Calculated properties

1. TeSeO6 (space group R-3): r2SCAN+rVV10 ρ 6.10 g/cm^3, formation energy ΔEcp relative to the most competing phases 155 meV atom⁻¹, E_coh 3.43 eV per atom
2. Co2Ga3 (space group P4/mmm): r2SCAN ρ 7.90 g/cm^3, formation energy ΔEcp relative to the most competing phases 70 meV atom⁻¹, E_coh 3.72 eV per atom, DOS at EF 0.39 per eV per atom
3. Sr3Fe2B4C4AsP (space group Pcca): r2SCAN ρ 4.51 g/cm^3, formation energy ΔEcp relative to the most competing phases 67 meV atom⁻¹, E_coh 5.58 eV per atom, DOS at EF 0.05 per eV per atom
4. ZrPt3Si (space group Cmcm): r2SCAN ρ 14.68 g/cm^3, E_coh 6.45 eV per atom, DOS at EF 0.355 per eV per atom
5. Fe2PdSb6 (space group Pnnm): r2SCAN+rVV10 ρ 8.26 g/cm^3, formation energy ΔEcp relative to the most competing phases 37 meV atom⁻¹, E_coh 3.55 eV per atom, DOS at EF 0.15 per eV per atom
6. Ca5GeP2 (space group Pnma): r2SCAN ρ 2.59 g/cm^3, formation energy ΔEcp relative to the most competing phases 8 meV atom⁻¹, E_coh 3.73 eV per atom
7. MoNiO3 (space group P6_322): r2SCAN+U ρ 6.43 g/cm^3, formation energy ΔEcp relative to the most competing phases 129 meV atom⁻¹, DOS at EF 0.04 per eV per atom
8. Zr7C2 (space group P63/mmc): r2SCAN ρ 6.27 g/cm^3, formation energy ΔEcp relative to the most competing phases 29 meV atom⁻¹, E_coh 6.58 eV per atom, DOS at EF 0.57 per eV per atom
9. ordered In2.5Al0.5O2 (space group P-3m1): r2SCAN ρ 6.72 g/cm^3, formation energy ΔEcp relative to the most competing phases 30 meV atom⁻¹, E_coh 4.27 eV per atom, DOS at EF 0.16 per eV per atom
10. ordered MnSe0.5S0.5 (space group Pmma): r2SCAN ρ 3.96 g/cm^3, formation energy ΔEcp relative to the most competing phases 65 meV atom⁻¹, E_coh 3.95 eV per atom
11. V3NiSb5 (space group C2/m): r2SCAN+rVV10 ρ 7.48 g/cm^3, formation energy ΔEcp relative to the most competing phases 173 meV atom⁻¹, E_coh 3.83 eV per atom, DOS at EF 0.48 per eV per atom
12. Br32Cd17 (space group R-3): r2SCAN+rVV10 ρ 5.53 g/cm^3, formation energy ΔEcp relative to the most competing phases 143 meV atom⁻¹, E_coh 2.31 eV per atom
13. CuNi2PtO5 (space group C2/m): r2SCAN+U ρ 8.00 g/cm^3, formation energy ΔEcp relative to the most competing phases 33 meV atom⁻¹, DOS at EF 0.20 per eV per atom
14. rhombohedral Bi2Te3: rev-vdW-DF2 ρ 7.62 g/cm^3, formation energy ΔEcp relative to the most competing phases -55 meV atom⁻¹; vs measured: density = 7.7 g/cm³ (300 K)
15. Fe2MoO6 (space group R3m): r2SCAN ρ 4.14 g/cm^3, formation energy ΔEcp relative to the most competing phases 99 meV atom⁻¹, E_coh 5.32 eV per atom
16. Ru3Ta2 (space group Pnma): revTPSS ρ 14.56 g/cm^3, DOS at EF 0.42 per eV per atom